{"formula": "bare MgO(100) surface", "case": "Co atom (bonded to 7 C) of intact adsorbed CoCp(CO)2, coverage 0.71 per nm²", "xc": "r2SCAN on r2SCAN+rVV10 geometries", "remark": "less sure, as electrons probably drifted into a level that the hole pulls down", "Bader charge on core-ionised Co, counting the hole's positive charge [e]": 0.47, "ΔN_Bader of the adsorbate (core-hole state minus ground state, overestimates charge transfer)": 0.20}
{"formula": "an extra Co atom in amorphous TeO2", "case": "charge 0, mean over cells", "xc": "r²SCAN", "remark": "a learned potential made the glass", "Q_Bader(Co) at the saddle point of the migration path [e]": 1.32, "total magnetization at the diffusion saddle point [μB]": 3, "closest-atom distance from Co in the transition-state configuration for migration [Å]": 1.88, "E_strain of the glass (transition state of migration) [eV]": 5.51}
{"formula": "Al3 Ru2", "sg": "I4/mmm, #139", "case": "Co replacing Al, the lowest of the inequivalent sites", "xc": "r²SCAN", "Co Bader charge [e]": -0.32, "local magnetic moment on Co [μB]": 1.94, "relaxation volume [Å3]": -2.1, "nearest Co–Ru separation [Å]": 2.54, "nearest Co–Al separation [Å]": 2.59}
{"formula": "clean (0001) surface of cobalt", "case": "surface Co atom (bonded to 9 Co, and to 2 C of the adsorbate; 0.1 Å above the adsorbate-free surface's top heavy atom) beside intact adsorbed CoCp2, coverage 1.19 per nm²", "xc": "r2SCAN on r2SCAN+rVV10 geometries", "remark": "partly dissociated, with a bond stretched by over 18%; at best metastable, as a reacted form is lower", "net Bader charge of the cobalt atom in the ground state [e]": 0.14, "Bader charge on core-ionised Co, counting the hole's positive charge [e]": 0.02, "ground-state local spin moment of Co [μB]": 1.84, "site-resolved Co spin moment after core-hole creation [μB]": 0.48}